LiCaBr₃ [P2₁/m] by r2SCAN+rVV10 => formation energy -2.06 eV per atom
wurtzite-derived Mg2SbN3 [Cmc21] by DD-r2SCANH with spin-orbit coupling => offset of the lowest direct gap above the band gap computed with DD-r²SCANH 0.00 eV
Ag2HgSnSe2S2 [Pc], (230) surface by r2SCAN+rVV10 => surface energy 0.36 J m⁻²
AgInSiS₄ [I4̄] by r2SCAN => K_0 38 GPa
Ca₂Pd₃Cu [R3̄m] by r2SCAN => formation energy -0.63 eV per atom
double perovskite NaLa₂TaO₆ by r2SCAN => V/N 13.9 Å³ per atom
HfSbTe [Immm] by r2SCAN => ρ 9.31 g/cm³, signed distance to the hull of all other phases (positive above) -2 meV atom⁻¹, E_coh 4.46 eV per atom, density of states at the Fermi energy 0.16 per eV per atom
PbGa₂GeS₆(100) surface [Fdd2] by r2SCAN+rVV10 => surface energy 0.53 J m⁻²
Ruddlesden-Popper bilayer calcium ruthenate, u: 4.4, double counting: following, bands: pbesol, kelvin: 600 by PBEsol+DMFT at 600 K with U = 4.4 eV, paramagnetic => E_g (DMFT, paramagnetic) 0.0 eV, DMFT mass renormalization 3.17, Sommerfeld constant per formula unit calculated within DMFT 104.5 mJ/(mol K²), DMFT long-time local moment along one axis in the paramagnetic state, maximum over sites 1.41 Bohr magnetons, largest equal-time local moment ⟨m_z²⟩^(1/2) from dynamical mean-field theory (DMFT) 1.94 Bohr magnetons
Cr2(PO4)(P2O7) [C2/c] by HSE06 => V/N 12.0 Å³ per atom
NaNbO₂(101̄0) surface [P6₃/mmc] by r2SCAN => surface energy 1.62 J m⁻²
Cs2WSe4 [Pnma] by r2SCAN+rVV10 => ρ 5.03 g/cm³, signed distance to the hull of all other phases (positive above) -96 meV atom⁻¹, E_coh 4.01 eV per atom